Simulation summary

Q: What does r2SCAN+rVV10 give for a wurtzite Al<sub>0.67</sub>Sc<sub>0.33</sub>N(0001) film sandwiched between Ti-terminated TiN(111) electrodes under short-circuit conditions (8 cation planes thick, ordered alloy with zigzag chains of the rarer cation, rock-salt TiN strained to fit the film, abrupt single-domain model, with Ru in place of the metal of the electrode's first plane at its top interface) (remark: not checked against measurements; the electrode is strained by up to 5.6%; an electrode reconstructed)?
A: The shift in the average of the top and bottom electron barriers on switching the polarization from down to up is -0.47 eV, the areal energy difference ΔE/A (polarised up minus polarised down) is -1.83 J/m^2 and the top-electrode voltage needed to cancel the built-in energy bias between the two polarities, to first order is 0.83 V.